First-principles data

Hf3C2N [I4/mmm, No. 139], Hf-site W (next to 2 C and 4 N), 1 in every 15 substituted by revTPSS => N(E) within ~0.4 eV of E_F 0.195 states/eV per atom
Nb6Si2CN3 [Amm2, No. 38] by r2SCAN => N(E) within ~0.4 eV of E_F 0.455 states/eV per atom
(10-10)-oriented hcp aluminium surface, thickness t = 9.8 Å by PBEsol => N(E) within ~0.4 eV of E_F 0.465 states/eV per atom
Mg6Cu16Si7-type Hf6Ni16Ge7 by PBEsol => N(E) within ~0.4 eV of E_F 0.597 states/eV per atom
V3Cr [Fm-3m, No. 225] by r2SCAN => N(E) within ~0.4 eV of E_F 1.355 states/eV per atom
TiMo3Te8 [Pm, No. 6] by PBE+D3(BJ) => N(E) within ~0.4 eV of E_F 0.445 states/eV per atom
TiCuAl2 [P4/mmm, No. 123] by LDA => N(E) within ~0.4 eV of E_F 0.476 states/eV per atom
ZrBr3 [P63/mcm] by r2SCAN (remark: doubtful) => N(E) within ~0.4 eV of E_F 0.230 states/eV per atom
VMnAlC [P-6m2, No. 187], Al-site Sn (next to 6 Al and 6 Mn), x_Sn = 25% by RPBE => N(E) within ~0.4 eV of E_F 0.763 states/eV per atom, spin polarisation near the Fermi level 4.60 %, total spin moment per cell 5.892 μ_B, maximum local spin moment 1.504 μ_B
MoAl5 [P6322, No. 182], Al-site Si (site 2 of 3), 1 in every 30 substituted by r2SCAN => N(E) within ~0.4 eV of E_F 0.202 states/eV per atom
ordered Cd0.2Mg0.8Se0.2Te0.8 [R-3m, No. 166], Mg-site Sb (next to 6 Te), x_Sb = 25% by r2SCAN => N(E) within ~0.4 eV of E_F 0.184 states/eV per atom
ordered Zr0.5Ti0.5Si2 [Amm2, No. 38], neutral vacancy on the Si sublattice (site 3 of 4), supercell of 30 atoms by LDA => N(E) within ~0.4 eV of E_F 0.307 states/eV per atom